Compound  Symmetry  Case  measured  Functional  Remark  Result
ZrHf3Se8  P2/m  free-standing 2D crystal, N = 2 layers  -  PBE+D3(BJ)  -  mean distance to the nearest neighbour 2.672 Å; height between the outermost atoms 9.270 Å; mean spacing of the layers 6.090 Å
Au4BrCl3  Imm2  -  -  PBE+D3(BJ)  -  density 7.937 g/cm³; mean distance to the nearest neighbour 2.330 Å; lattice constant a 6.824 Å; lattice constant b 6.912 Å; lattice constant c 8.642 Å; mean distance from Cl to its 2 nearest neighbours 2.316 Å
Al2In6As5PSb2  Imm2  -  -  PBE  -  calculated band gap 0.0 eV
B2NP  R3m  C substitutional on P (C(P)), substitution level 1/7  -  r²SCAN  -  lattice constant a 2.849 Å; lattice constant c 14.27 Å; mean distance from the doped site to its 4 nearest neighbours 1.629 Å; change in volume per atom -4.980 %
Ba2HF3  R3m  (11-20) surface, film thickness 8.7 Å  -  PBEsol  -  ionization energy 4.1 eV
NbBiTe4  Pmn2_1  (100) surface, film thickness 5.7 Å  -  PBEsol  -  surface energy 0.4 J/m2
WGeSi  -  (001) film, about 12 Å thick ({101} on the underlying tetragonal axes), with Ta for the outermost Ge  -  PBEsol  -  work function 3.7 eV
CrN  I4/mmm  O substitutional on N (O(N)), substitution level 1/16  -  AM05  -  net spin moment of the cell 0.322 μB; largest spin moment on one atom 2.186 μB
1T-SnS2  -  -  formation enthalpy -153.6 kJ/mol (hexagonal, 298.15 K)  PBE+D3  doubtful: it includes the strain energy of another functional's geometry  energy of formation -0.5 eV/atom
Mn3SeTe2  P-3m1  neutral Mn-on-Te antisite (Mn(Te)), 24 atoms/cell  -  PBEsol  doubtful  density of states within about 0.4 eV of the Fermi level 0.660 states/eV per atom; spin polarisation near the Fermi level -21.86 %; net spin moment of the cell 45.77 μB; largest spin moment on one atom 4.070 μB
GaAlNP  R3m  -  -  PET-MAD-S 1.6 (machine-learned potential)  -  bulk modulus 110 GPa
Cd4TeSe3  P-43m  neutral Se vacancy (V(Se)), supercell size: 32 atoms, reference: pure elements  -  vdW-DF-cx  doubtful: it includes the strain energy of another functional's geometry  defect formation energy 2.4 eV
Cd2CaAs2  P-3m1  (11-20) surface, film thickness 6.6 Å  -  PBEsol  -  calculated band gap 0.2 eV
Sn2GeS2Se4  -  free-standing 2D crystal  -  HSE06  doubtful  electron affinity 5.0 eV
ZnAl2O4  Cmcm  -  ZnAl2O4 (gahnite, Fd-3m): formation enthalpy -493.6 kcal/mol, or -3.058 eV/atom (298 K)  SevenNet-0 (machine-learned potential)  -  energy of formation -2.5 eV/atom
MnP-type PdSi  Pnma  (001) surface, 9.2 Å film  -  PBE  -  work function 4.6 eV
Sn3TiS4Se4  P3m1  -  -  PBE+D3(BJ)  -  lattice constant a 3.684 Å; lattice constant c 23.47 Å
beta-Si3N4  -  neutral interstitial H atom (H(i)), 28 atoms/cell  undoped Si3N4 (amorphous): band gap 5.0 eV (stoichiometric)  r²SCAN  -  calculated widest gap near the Fermi level 4.555 eV; calculated gap between filled and empty levels 0.000 eV
Sb2Ge3O9  P6_3/m  -  -  r2SCAN+D3(BJ)  -  calculated smallest direct gap 3.866 eV
Ni2GeSi  Pmc2_1  -  -  PBE  -  bulk modulus 149 GPa
Al3GaIn2N6  Cm  neutral Al vacancy (V(Al)) (site 1 of 3), 36 atoms/cell  -  PBEsol  -  mean outward shift of the defect site's first shell of neighbours 0.255 Å; largest shift of a host atom 0.272 Å
ZrHf2Se5Te  -  neutral Zr-on-Se antisite (Zr(Se)) (site 4 of 5) in a sheet, 27 atoms/cell  -  PBEsol  -  density of states within about 0.4 eV of the Fermi level 0.385 states/eV per atom
Sn4Pd  Ccce  (110) surface, film thickness 8.4 Å  -  WC  -  work function 4.2 eV
GeSiCSn  R3m  -  -  PBEsol  doubtful: it includes the strain energy of another functional's geometry  energy of formation 0.4 eV/atom